Formula & Symmetry & Functional & Remark & Result & expt. \\
\hline
LiMgGaO3 & Imm2 & DFT-LDA & doubtful & directionally averaged hole effective mass (harmonic mean) 1.587 mₑ & - \\
MgSiO3 & R3c & DFT (PBEsol) & - & directionally averaged hole effective mass (harmonic mean) 1.777 mₑ; shear modulus (VRH average) 147.7 GPa; Hill-averaged Young's modulus 365.2 GPa; elastic stiffness constant C11 471.0 GPa; elastic stiffness constant C12 157.1 GPa & MgSiO3 (perovskite, Pnma): shear modulus = 184.2 GPa (298 K, Voigt-Reuss-Hill average); MgSiO3 (phase not stated): Young's modulus = 90 GPa (ceramic) \\
rubidium dichloroiodide (RbICl2) & No. 194 & r2SCAN+D3(BJ) & - & directionally averaged hole effective mass (harmonic mean) 2.089 mₑ & - \\
Rb2GaAlO4 & No. 82 & DFT (r2SCAN) & - & directionally averaged hole effective mass (harmonic mean) 2.463 mₑ & - \\